Calculated properties

FeCoRhSbAs4 in Cmc2_1, #36 by r²SCAN+rVV10 => formation enthalpy -0.25 eV per atom
Hf2TeO6 in I4/mmm, #139 by r²SCAN+rVV10 => net spin moment 0.00 μ_B/atom
CoB in Cmcm, #63 by r2SCAN => density 7.58 g cm⁻³, E_hull (compound itself excluded from the hull) 20 meV atom⁻¹, cohesive energy 5.73 eV per atom, density of states at the Fermi level 0.30 per eV per atom; vs experiment: CoB (orthorhombic, Pnma): density = 7.32 g/cm³
MnCo2Al4 in R-3m by r2SCAN => density 5.05 g cm⁻³, E_hull (compound itself excluded from the hull) 22 meV atom⁻¹, cohesive energy 4.27 eV per atom, density of states at the Fermi level 0.33 per eV per atom
Be2AlF7 in R-3, #148 by r2SCAN => net spin moment 0.00 μ_B/atom
Li2HgGaGeSb in P3m1 by r²SCAN+D4 => net spin moment 0.00 μ_B/atom
NiGaSbS4 in Pmc21 by r²SCAN+rVV10 => atomic volume 22.2 Å³/atom
full-Heusler Fe2VGa(110) by r2SCAN => surface energy σ 2.19 J/m^2
SrTa3O4 in P4mm, #99 by r2SCAN => density 10.59 g cm⁻³, E_hull (compound itself excluded from the hull) 90 meV atom⁻¹, cohesive energy 7.11 eV per atom, density of states at the Fermi level 0.34 per eV per atom
Sc2Te2Se in C2/m by r²SCAN+rVV10 => net spin moment 0.00 μ_B/atom
Ni2P2O7 in C2/c, #15 by r²SCAN+U => formation enthalpy -2.10 eV per atom
WOs9 in P63/mmc, (0001) surface by r2SCAN => surface energy σ 3.03 J/m^2
Ge2ON2 in Cc, #9 by r2SCAN => modulus of rigidity 55 GPa, Young's modulus (Y) 137 GPa
Ca2MoCu in P2/m, #10 by r2SCAN (remark: the magnetic order is undecided) => largest local moment 0.02 μ_B, magnetic polarization J 0.00 T, Fermi-level spin polarization magnitude 1 %
Ca2Y3Co5C5 in P4_2, #77 by r2SCAN => formation enthalpy -0.19 eV per atom
AgZrNSe in Pmn21 by r2SCAN => net spin moment 0.00 μ_B/atom